DFT results

Compound & Space group & Case & Theory & Result \\
\hline
Ga2 Ni1 Ti3 & P4/mmm & - & r2SCAN & bare Drude plasma energy 3.51 eV; lowest bare plasma energy over all polarisations 2.36 eV; lowest bulk plasmon energy 15.63 eV; αs (opaque sample) 45 %; luminous transmittance of a 10 nm thick film 23 %; hyperbolic bandwidth 0.00 eV \\
NH4Ga(NH3)F4 & C2/m & - & r2SCAN+rVV10 & first-neighbor distance r(N–H) 1.01 Å; first-neighbor distance r(Ga–F) 1.86 Å; first-neighbor distance r(H–F) 1.87 Å \\
Ir1 N1 Sn1 Sr2 & P4/mmm & - & r2SCAN & D(EF) 0.63 per eV per atom \\
Sc2Rh4GaAl & P4/mmm & - & r2SCAN & bulk modulus 180 GPa \\
Ni1 Rh5 Sc6 & Immm & - & r2SCAN & colour parameter L* 72; redness (a*) 10; b* coordinate in CIELAB colour space 19; CIE 1976 a,b chroma 21 \\
Ba2SrNpS6 & P21/c & - & HSE06 & theoretical minimum direct energy gap 1.76 eV \\
Ba1 In1 Li1 & I4/mmm & - & r2SCAN & Ba 5p orbital occupancy per atom 6.0; occupied Ba 5p band centre relative to EF -14.45 eV; In 5s orbital occupancy per atom 1.5; occupied In 5s band centre relative to EF -5.08 eV; In 5p orbital occupancy per atom 3.2; occupied In 5p band centre relative to EF -1.11 eV \\
Nb1 Ru2 Zr1 & P4/mmm & - & r2SCAN & N_4d(EF) of Zr in states/(eV·Zr atom) 0.36; N_4d(EF) of Nb in states/(eV·Nb atom) 0.98; N_4d(EF) of Ru in states/(eV·Ru atom) 0.69 \\
O9 S2 Sb2 & P4_12_12 & Sb-121 Moessbauer spectrometry & r2SCAN & Sb Mössbauer shift δ (w.r.t. InSb) -7.36 mm/s; signed quadrupole coupling constant (QCC) of Sb 21.33 mm/s; principal component of the electric field gradient at the antimony site -48.7 ×10²¹ V/m²; EFG asymmetry (Sb) 0.09 \\
Er4O3Br4 & Pmm2 & - & r2SCAN+rVV10 & m*e (∥ layers) 0.79 m_e; density of states effective mass for electrons 0.79 m_e; conduction-band effective DOS at 300 K 1.8e+19 cm⁻³; energy difference between the first and second conduction bands 0.63 eV; mh 4.3 m_e; hole mass mh along the layers 3.2 m_e \\
Lu2 O7 Pd2 & Fd-3m & - & r2SCAN & average volume per atom 11.5 Å³/atom \\
As1 Ba1 Cs1 & Pnma & - & r2SCAN+rVV10 shifted to the HSE06 gap & theoretical excess of the optical onset over the energy gap 0.34 eV; photon energy hν at the 10 per micron onset of direct absorption 2.44 eV; α at 589 nm (direct transitions only) 0.65 per μm; photovoltaic efficiency limit of a 0.5 μm film from direct optical transitions 19.0 % \\